First-principles data

Q: What does LAK on r²SCAN geometries give for an O atom (bonded to 2 Ga and 2 Zn; to 2 Ga and 1 Zn without the defect; 3.79 Å from the defect) at an O vacancy (charge +2; the missing O was bonded to 2 Ga; nearest metals Ga at 1.6 Å, Ga at 2.7 Å, Zn at 2.8 Å, Ga at 3.1 Å and In at 3.5 Å) in amorphous In-Ga-Zn oxide (In:Ga:Zn = 1:3:2) (remark: such values missed their lab check; a learned potential made the glass; includes a lasting rearrangement of the glass)?
A: The NQCC C_Q for ¹⁷O is 1.32 MHz.

Task: estimate the LAK on r²SCAN geometries result for an O atom (neighbours Zn at 1.94 Å (which has 4 O), Zn at 2.03 Å (3 O), In at 2.11 Å (5 O), Zn at 2.22 Å (5 O); 3.25 Å from the defect) at an O vacancy (charge 0; the missing O was bonded to 3 In and 2 Zn; nearest metals Zn at 1.6 Å, In at 1.9 Å, In at 2.4 Å, Zn at 2.4 Å and In at 2.7 Å) in amorphous ternary oxide containing indium and zinc in a mole ratio of 1 to 2 (remark: such values missed their lab check; a learned potential made the glass; includes a lasting rearrangement of the glass).
Answer: NQCC C_Q for ¹⁷O -2.30 MHz and η (EFG) 0.68